Computed values

[GGA-PBE] SrPbO3 (Imma) (remark: doubtful): hole mass (harmonic mean over directions) = 0.942 m_e
[revTPSS] ordered HfSe1.5S0.5, 2D form, +1.6% uniaxial strain along the shortest lattice vector: hole mass (harmonic mean over directions) = 0.199 m_e